DFT results

compound; space group; case; method; remark; long-time d-shell moment in the paramagnet (maximum over sites) [μB]; largest equal-time local magnetic moment of any d shell [μB]
H2FePO5; C2/c; N atom occupying an O lattice site (next to 2 H), 10% N; PBEsol+DMFT; not the ground state; 4.420; 4.487
Cs2LiMnH6; P-3; -; PBEsol+DMFT; -; 2.245; 2.521